Simulation summary

Compound	Space group	Method	Remark	Transverse wave speed cT in a polycrystalline solid [km s⁻¹]	θD^el [K]
LuScTa2O8	P2	LDA	-	2.633	388.7
MgCoMn3O8	P63mc	GGA-PBEsol	not the ground state	3.875	599.0
YBiOS2	Ima2	GGA-PBEsol	-	2.301	282.2
ordered CsNa1.5Li0.5As0.5P0.5	Pm	GGA-PBEsol	-	1.374	147.2
ordered Zr0.5Ti0.5Zn5	C2/m	HSE	-	2.692	356.7
ordered ZnTe0.75Se0.25	P-43m	PET-MAD-S 1.6 (machine-learned potential)	-	2.118	234.3
ordered Cs0.5Rb0.5O	C2221	MACE-MPA-0 (machine-learned potential)	-	1.275	143.7
Mn2ZnGaGe2	Cmcm	MACE-MPA-0 (machine-learned potential)	-	2.475	333.1